Computed values

a-InGaZnO4 at a low density of 5.53 g/cm³, O atom (bonded to 3 In at 2.04 to 2.19 Å), melt-quench model no. 3, without defects
functional: LAK on r2SCAN geometries
remark: such values missed their lab check; a learned potential made the glass
¹⁷O quadrupolar coupling constant C_Q: 4.61 MHz

a-In-Zn-O (cation ratio In:Zn = 5:1), O atom (bonded to 1 In and 3 Zn; 3.57 Å from the defect) at an O vacancy (charge 0; the missing O was bonded to 1 In and 2 Zn; nearest metals In at 1.7 Å, Zn at 1.7 Å, Zn at 2.6 Å, In at 3.5 Å and In at 3.6 Å)
functional: LAK on r2SCAN geometries
remark: such values missed their lab check; a learned potential made the glass
¹⁷O quadrupolar coupling constant C_Q: -3.01 MHz